Computed values

compound & space group & case & theory & remark & result \\
\hline
SiO₂ (amorphous, low density) & - & one NO molecule, diffusion bottleneck in a single cell, its center 3.23 Å from the closest atom of the guest-free glass, closest contact d(N–O) = 3.22 Å & r2SCAN on r2SCAN+rVV10 geometries & not checked against measurements; the glass is a bond-switching model; the search can miss sites where the gas takes an electron or reacts; the top is approximate, as no saddle converged & E_a for permeation (highest transition state on the easiest route through the glass vs. the free gas) -0.07 eV; activation energy for diffusion, from the most stable site to the top of the easiest path through the glass 0.06 eV \\
monoclinic HfO2 & P21/c & Sc on Hf's site next to Sc on Hf's site, charge 0 & r²SCAN & such values missed their lab check, which had only other elements & initial-state shift in Hf 4f core-electron binding energy (ΔCEBE) from its perfect-crystal value, for a single atom 3.4 Å from the defect center 0.20 eV; initial-state shift in Hf 4f core-electron binding energy (ΔCEBE) from its perfect-crystal value, for a single atom 4.2 Å from the defect center 0.24 eV; initial-state shift in Hf 4f core-electron binding energy (ΔCEBE) from its perfect-crystal value, for a single atom 4.4 Å from the defect center -0.04 eV; initial-state shift in Hf 4f core-electron binding energy (ΔCEBE) from its perfect-crystal value, for a single atom 4.5 Å from the defect center -0.04 eV \\
cubic GaAs & F4̄3m & Li interstitial at the perfect screw (0°) dislocation, Burgers vector 1/2⟨110⟩, line along ⟨110⟩, core structure: glide set, reconstructed with a double period, one defect per 16.0 Å of line & r²SCAN & this method missed its lab check in Si & dislocation binding energy for a Fermi level 0.14 eV above the valence band maximum, positive if attractive 0.51 eV; dislocation binding energy for a Fermi level 0.79 eV above the valence band maximum, positive if attractive 1.19 eV \\
the reaction HI* → H* + I* on Mo(321) precovered with 6.3 I per nm² & - & 1.11 nm² cell & harmonic transition-state theory on rev-vdW-DF2 & this method missed its lab check on clean surfaces' barriers & common logarithm of the rate constant of the back reaction in s⁻¹ per site, at 300 °C and unit coverages -2.8 \\